gaseous BF3(OMe2), name: (dimethyl ether)trifluoroboron; binary-encounter-Bethe (BEB) theory on G0W0 levels//ωB97X-D3(BJ) (remark: not checked against measurements); total ionization cross section at an incident electron energy of 200 eV 10.7 Å²; total ionization cross section at an incident electron energy of 500 eV 6.78 Å²; total ionization cross section at an incident electron energy of 1000 eV 4.25 Å²